bare (111)-oriented nickel surface, ordered monolayer of the thiol C8H18S (R-SH → RS* + ½ H2, R = octyl), Γ = 3.85 molecules nm⁻², 1/cell; optB88-vdW on rev-vdW-DF2 geometries (remark: not checked against measurements; noisy by about 0.05 eV); φ (uncoated substrate): 5.39 eV
gallium zinc oxide (amorphous, 1 Ga per 1 Zn), O atom (bonded to 1 Ga and 3 Zn; 3.12 Å from the defect) at an O vacancy holding one H (charge +1; as H on metal; the missing O was bonded to 1 Ga and 2 Zn; nearest metals Zn at 1.7 Å, Zn at 2.0 Å, Ga at 2.9 Å, Ga at 3.0 Å and Ga at 3.4 Å); LAK on r²SCAN geometries (remark: such values missed their lab check; a learned potential made the glass); ¹⁷O quadrupole coupling C_Q (eQV_zz/h): 2.95 MHz
wurtzite aluminium nitride (space group P6₃mc), complex of a substitutional boron impurity at the aluminum site and a substitutional calcium impurity at the aluminum site (B_Al–Ca_Al), minimum-energy configuration at every charge state; DD-r²SCAN (remark: not checked against measurements); lowest principal value of the force dipole tensor at defect charge q = 0 (positive when it dilates the crystal): 7.0 eV; median of the three elastic dipole tensor eigenvalues for the defect with charge 0 (positive when the crystal tends to expand): 7.5 eV; largest principal value of the elastic dipole tensor in charge state 0 (positive for lattice expansion): 21.3 eV
cadmium-doped GaAlAs₂ (P-4m2) containing 3.4×10²⁰ cm⁻³ of substitutional Cd_Al (3.12% of that sublattice), ordered-alloy model without spin-orbit coupling, periodic arrangement of neutral dopant atoms, undoped bulk r2SCAN cell dimensions; TASK on r²SCAN geometries (remark: the same calculation in HSE06 missed its lab check); optical effective mass of the undoped host at the same hole concentration in the rigid-band approximation: 0.464 m_e; unscreened free-carrier plasma energy from rigid emptying of the undoped host's valence bands to the same hole concentration: 1.01 eV
heavily Mo-doped In₂O₃ (Ia-3) with 1.56% substitution on the In sublattice (4.8×10²⁰ cm⁻³), periodically repeated neutral dopants, site with 6 O neighbors and point symmetry -3, r2SCAN lattice constants of the pristine host, no SOC; r2SCAN (remark: not checked against measurements; another form is close in energy, and other methods may prefer it; dopant states pin the Fermi level, so the carrier count is an estimate); host-core-aligned shift of the valence band maximum (VBM) with doping: -0.018 eV; retained spectral weight at the valence band maximum (VBM): 95 %; proportion of the VBM wavefunction residing on Mo: 0.1 %; valence band edge spin splitting (minority minus majority): 0.005 eV; energy shift of the bottom of the conduction band on doping, with the cores of the host atoms lined up: 0.023 eV; remaining spectral weight at the bottom of the conduction band: 93 %
the gas-phase oxidative addition Ru(CH2CHCHCH2)(CO)2 + GeH4 → RuH(CH2CHCHCH2)(GeH3)(CO)2; r²SCAN-D4 on a saddle from the learned potential OrbMol-v2 (remark: not checked against measurements; DFT didn't confirm this saddle); singlet transition-state energy without ZPE relative to the free reactants: 40.5 kJ mol⁻¹
a-SnO₂, reaction Sn-O + HBr → Sn-Br + H-O of one molecule with one Sn-O bond, for one representative 2.05 Å Sn–O bond, attacked Sn coordinated by 6 O, leaving O by 3 Sn, at 102° and 130° to the breaking bond; transition-state theory on r²SCAN+rVV10 (remark: not checked against measurements; a learned potential made the glass; other bonds change too; may be several orders of magnitude too high; the search is unsure in glasses with a metal; no tunnelling or back reaction); base-10 logarithm of the unimolecular rate constant in s⁻¹ for reaction of the pre-reactive complex at 25 °C: 12.0
CO dissociation to C* + O* on Al/Co-terminated CoAl(110) at 6.6 CO nm⁻² precoverage, 0.91 nm² surface supercell; harmonic transition-state theory on RPBE//rev-vdW-DF2 (remark: the layer rearranges into a higher form than its reference, and a lower one may exist); log10 of the rate constant of the forward reaction in s⁻¹ at 200 °C: -11.1; log10 of the rate constant of the forward reaction in s⁻¹ at 300 °C: -7.0; log10 of the rate constant of the forward reaction in s⁻¹ at 400 °C: -4.2; log10(k_rev/s⁻¹) at 300 °C, per site at unit coverages: -3.1
amorphous In-Ga-Zn oxide (In:Ga:Zn = 3:1:1), 11 non-hydroxyl O atoms (those within 4 Å of the defect) at interstitial H (charge +1; as a hydroxyl; nearest metals Ga at 2.4 Å, Zn at 2.4 Å, Zn at 2.7 Å, In at 3.0 Å and In at 3.2 Å); r2SCAN (remark: not checked against measurements; a learned potential made the glass; without the cell's charged background, about 0.2 eV higher per unit of positive charge); mean O 1s ΔBE (initial state, same atoms, defective minus defect-free): 0.17 eV
BaZrO₃ (barium zirconium oxide) (space group Pm-3m), cubic perovskite, uniaxial tension along [100], lateral stresses relaxed; r2SCAN; lowest normal-mode frequency of a small supercell at tensile strain ε = 2.5% (centre-of-mass translations omitted, negative for an unstable mode): 1.35 THz
NbSi₂ (niobium disilicide) (space group P6₂22), chromium hopping between interstitial positions; r2SCAN; Bader charge of Cr in the lowest-energy configuration: -0.50 e; μ(Cr) in the lowest-energy state: 0 μ_B; ΔV_rel (ground state): 16.4 Å^3; minimum Cr-Si distance in the ground state: 2.15 Å; minimum Cr-Nb distance in the ground state: 2.53 Å
gaseous ZrCp(OH)2, name: (cyclopentadienyl)dihydroxozirconium; G0W0@ωB97X-D3(BJ)//ωB97X-D3(BJ) (remark: not checked against measurements); ionization energy of occupied level 19, counted from the highest, degenerate levels grouped: 36.7 eV
clean GaSb(110) slab, etch step (*Sb)2(*SbH)GaCl → the surface without it + GaCl(g) (GaCl leaving; once the site has reacted with 1 HCl), surface unit cell of 1.58 nm²; HSE06-D3(BJ)//r²SCAN+rVV10 (remark: not checked against measurements; it's only for a move to another site); ΔE_rxn before desorption of the products: 1.19 eV
the aqueous cleavage of the Si-O bond of SiF3-OSiH3 (a cluster model of SiO2) by H2O2 (keeping its O-O bond), 3 further explicit waters, etchant at 1 mol/L, associative path; LC-ωPBE-D3(BJ)/SMD//B3LYP-D4 (remark: this method missed its lab check); ΔG(INT3, adduct) vs. separated reactants at 25 °C: 45.6 kJ mol⁻¹; ΔG(isolated reactants → Si–O cleavage TS4) at 25 °C: 60.9 kJ mol⁻¹; Gibbs energy ΔG of the post-reactive complex relative to the reactants at infinite separation (25 °C): 42.4 kJ mol⁻¹
c-elemental silicon, complex of substitutional gold and a lithium interstitial (Au_Si–Liᵢ), charge -2, atom: Li with 1 Au at 2.40 Å and 9 Si at 2.48 to 2.76 Å, part of the defect; HSE06 ΔSCF on r²SCAN geometries (remark: such values missed their lab check, which had only other elements; one k-point can split like atoms by about 0.3 eV); Li 1s binding energy minus that of interstitial lithium in charge state +1: -1.89 eV
Al₇BN₈ (space group Cm), substitutional cobalt impurity at the boron site (Co_B), chemically ordered alloy; DD-RSH-CAM (remark: this method missed its lab check on levels); ZPL position for electron capture by a center of charge 0: 3.95 eV; relaxation energy for electron capture in charge state 0: 0.81 eV; average phonon energy for electron capture in charge state 0: 89 meV; lower bound on the Huang–Rhys factor S for electron capture in charge state 0: 9.1; classical barrier height Eb for radiationless electron capture at defect charge 0: 3.06 eV; PL peak position for radiative electron capture by the 0 charge state: 3.14 eV
reaction Pt(CH3)3(Cp)* + O* → Pt(CH3)3* + cyclo[CH(O)CHCHCHCH]* on Pt(111); r²SCAN+rVV10//rev-vdW-DF2 (remark: this method puts whole depositions too far uphill); reaction energy with each species adsorbed separately: -2.37 eV
adsorbed Nb cluster of size n = 2 on Rh(111), lowest-energy structure found, unreacted with the surface; PBEsol (remark: the same calculation in r2SCAN+rVV10 missed its lab check); binding energy per atom relative to isolated adatoms (positive = bound): -0.20 eV; energy to remove one atom from the cluster as an isolated adatom: -0.39 eV; per-atom energy with the bulk metal as zero: 0.23 eV
parallel bilayer of Bi2Se3 in AbCaB CaBcA stacking, bottom-up stacking notation, uppercase anions; LDA (remark: not checked against measurements); valence band maximum with respect to the top-surface vacuum level: -5.708 eV; vacuum-aligned CBM (top-side vacuum reference): -5.323 eV
β-Ga2O3 (space group C2/m), Li on Ga's site next to Ti on Ga's site, in its lowest form at each charge; HSE06 (remark: not checked against measurements); relaxation volume of the defect with charge 0: 2.9 Å^3
hydroxylated w-ZnO(0001) with a bridging OH coverage of 5.6 nm⁻², C atom (in C3H9Sn; bonded to 3 H and Sn; one of 3 alike) of the adsorbed product of the step O-H* + SnMe4 → O-SnMe3* + CH4, coverage 0.92 × 10¹⁴ cm⁻²; HSE06 ΔSCF on r²SCAN+rVV10 geometries (remark: its lab check passed, but had no case like this; the slab has an unscreened polarization field; the slab's own field lowers the top's lines by roughly 0.2 eV against the substrate's; the product may have lower forms); C 1s binding energy (referenced to the vacuum level of the adsorbate-free surface, calibrated to one measured line): 288.42 eV
Si₂H₆* → 2 SiH₃* on acac-precovered Ir(111) (3.1 acac/nm²), 1.61 nm² cell, acac: acetylacetonate; rev-vdW-DF2 (remark: this method missed its lab check on clean surfaces' barriers; the layer has a lower arrangement that the search missed; the layer rearranges into a higher form than its reference, and a lower one may exist; the search may have missed a lower arrangement of the layer; the path may rise further; any barrier to entering the layer is left out; only an estimate, as no saddle converged); energy of the activated complex relative to the reactant in the gas phase: 0.25 eV
a single Co adatom on Cu(111) with Mg in a quarter of its top layer; RPBE (remark: not checked against measurements; the added element's arrangement is assumed); lowest hopping diffusion barrier: 0.619 eV; exchange diffusion barrier with a surface atom: 0.611 eV
rhombohedral perovskite lanthanum aluminium oxide, complex of a substitutional hafnium impurity at the aluminum site and a substitutional nitrogen impurity at the oxygen site (Hf_Al–N_O), charge +2, atom: N with 1 O at 1.55 Å, 1 Al at 1.91 Å, 1 Hf at 2.13 Å and 4 La at 2.48 to 3.31 Å, part of the defect; r²SCAN ΔSCF (remark: such values missed their lab check); N 1s XPS chemical shift vs. N on the O site (q = -1): 3.74 eV; initial-state component of the N 1s XPS chemical shift, referenced to nitrogen substituting for oxygen in the -1 charge state: 3.54 eV; final-state contribution to the N 1s core-level shift relative to N on the O site in charge state -1: 0.20 eV